Compound	Space group	Case	Theory	Result
KBaGe2	Amm2	-	a learned potential, which relaxed it where DFT didn't	average atomic volume at the MLIP-relaxed geometry 31.80 Å³/atom; formation energy (MLIP relaxation, no DFT) -0.390 eV per atom; ML-predicted energy above hull at the ML-relaxed geometry 62 meV/atom
CaMgOsH6	F-43m	-	DFT-r2SCAN	Raman scattering efficiency of the strongest peak in the 1800–2800 cm⁻¹ range 635.7 10⁻⁹ per cm and steradian
Sr2TiNbO5S	P4mm	-	DFT-r2SCAN	atomisation energy per atom 6.15 eV per atom; DOS at the Fermi level 0.254 per eV per atom
Ti2NbHgC	P4/mmm	-	DFT-PBE	V/N 15.5 Å³/atom
LuN6	P6_3/m	-	DFT-r2SCAN	Ep,mid/Ep,max of the three principal plasma energies 0.43
FrLaO2	Pna2_1	-	DFT-HSE06	formation energy from the elements -2.51 eV per atom
NaMgBeF5	C2/c	element: Na	a learned potential, harmonic, on a structure that the potential relaxed and DFT didn't	lowest Γ-point optical phonon frequency from a machine-learned potential (negative if imaginary) -17 cm^-1; ω_max(Γ) (MLIP, no LO-TO splitting) 861 cm^-1; lowest cell-doubling zone-boundary phonon frequency (MLIP, imaginary modes shown as negative) -34 cm^-1; largest imaginary phonon frequency from a machine-learning potential (given as negative, 0 if none) -34 cm^-1; highest phonon wavenumber calculated with a machine-learning force field 928 cm^-1
SrBr2F	I4/mmm	-	r2SCAN+rVV10	V/N 29.6 Å³/atom